1. bixbyite In₂O₃ (Ia3̄, No. 206), chromium on the indium site, charge 0, spin 3/2, on the In site with 6 O at a mean 2.18 Å, about S6 symmetry, nucleus: In with 6 O at 2.13 to 2.24 Å, 3.81 Å from the atom with the most spin, mean of 6 alike: r²SCAN on HSE06 geometries (remark: the sign means little, as η is near 1) ¹¹⁵In nuclear quadrupole coupling constant 112 MHz